[ωB97X-D3(BJ)] transition state for gas-phase ligand exchange between Ta(CH3)3Cl2 and Ga(CH3)3 to give Ta(CH3)4Cl and Ga(CH3)2Cl, singlet path, step 1 of 2: gallium–chlorine distance for the bond that the reaction forms = 2.65 Å, Ga-Cl MBO (bond formed on reaction) = 0.20